First-principles data

Crystal & Symmetry & System & Method & Remark & Result \\
\hline
tetragonal Co$_{4}$HfGe$_{6}$(001) surface & I-42m, no. 121 & 4.3 Å thick & DFT-HSE06 & doubtful: it includes the strain energy of another functional's geometry & surface energy γ 1.68 J m-2 \\
CaMg3La2Pt4 & C222 & - & DFT-r2SCAN & - & ΔH$_{f}$ -0.92 eV/atom \\
chalcopyrite GaCuTe$_{2}$(110) surface & - & 4.2 Å thick & DFT-PBEsol & - & surface energy γ 0.35 J m-2 \\
δ-Ni$_{2}$Al$_{3}$ & - & Ga$_\text{Ni}$ defect, 1 out of 12 & DFT-PBEsol & - & substitutional energy 1.46 eV \\
tetragonal Ag$_{9}$CuTi$_{17}$ & I4mm, no. 107 & - & DFT-r2SCAN & - & average DOS within approximately ±0.4 eV of the Fermi level 0.727 states/eV per atom \\
trigonal Ga$_{3}$InTeSe$_{3}$ & P3m1, no. 156 & In$_\text{Te}^{0}$ defect, supercell of 32 atoms & DD-RSH-CAM & doubtful: the moment doesn't fit the electron count, so bands are partly filled on this k-mesh & computed highest occupied to lowest unoccupied eigenvalue gap 0.000 eV; net magnetic moment of the simulation cell (spin only) 0.500 Bohr magnetons; highest spin moment of any atom 0.127 Bohr magnetons \\
monoclinic Zn$_{3}$Cd$_{2}$Te$_{5}$ & Cm, no. 8 & Al$_\text{Cd}$ defect (site 2 of 2), 1 out of 6 & r²SCAN+D3(BJ) & - & substitutional energy 1.45 eV \\
InAg$_{2}$Y & - & (110) film, ~10 Å thick, outermost Ag replaced by Cd & DFT-r2SCAN & - & work function Φ 4.04 eV \\
orthorhombic Al$_{2}$B$_{3}$As$_{3}$Sb$_{2}$ & Imm2, no. 44 & - & r²SCAN+D3(BJ) & - & ΔH$_{f}$ 0.11 eV/atom \\
Zn3SnSe4 & I-42m & - & DSH & - & computed bandgap energy 1.38 eV \\
rhombohedral Y$_{2}$GeCl$_{2}$ & R-3m, no. 166 & Cl$_\text{Ge}^{0}$ defect, 35-atom supercell, elemental reference states & r²SCAN+D3(BJ)-ATM & - & formation energy -1.27 eV \\
rhombohedral SnInTe & R-3m, no. 166 & sheet, 1-layer slab & HSE06+D3(BJ) & - & E$_{vac}$ − E$_{CBM}$ 4.19 eV \\